Within PET-MAD-S 1.6+D3(BJ) (machine-learned potential), PHF2 (space group P212121) (+2% biaxial strain in the (001) plane) is found to have a volume of 13.5 Å³/atom. Within GGA-PBE, bromellite (beryllium monoxide) (+1.2% biaxial strain in the (0001) plane) is found to have an energy relative to the unstrained cell of 2.931 meV/atom and a mean in-plane stress, positive in tension of 5.837 GPa.